HSE06 on r2SCAN geometries gives a Zn atom (bonded to 5 O; to 4 O without the defect; 3.46 Å from the defect) at an O vacancy (charge +2; the missing O was bonded to 3 Ga; nearest metals Ga at 1.7 Å, Ga at 1.9 Å, Zn at 3.1 Å, Zn at 3.3 Å and Ga at 3.4 Å) in amorphous indium gallium zinc oxide with an atomic ratio of In:Ga:Zn = 1:3:2 (remark: such values missed their lab check; a learned potential made the glass; includes a lasting rearrangement of the glass) a QCC C_Q for Zn-67 of -19.7 MHz.
HSE06 on r2SCAN geometries predicts that a Zn atom (bonded to 5 O; to 4 O without the defect; 3.77 Å from the defect) at interstitial H (charge -1; as a hydroxyl; nearest metals Zn at 2.3 Å, In at 2.5 Å, Zn at 2.5 Å, In at 2.6 Å and Ga at 2.7 Å) in amorphous indium gallium zinc oxide with an atomic ratio of In:Ga:Zn = 2:1:2 (remark: such values missed their lab check; a learned potential made the glass; it may ionize in a larger cell; metals trap two of the electrons, and in HSE06 such forms are almost never as stable as charge +1; includes a lasting rearrangement of the glass) has a QCC C_Q for Zn-67 of -16.2 MHz.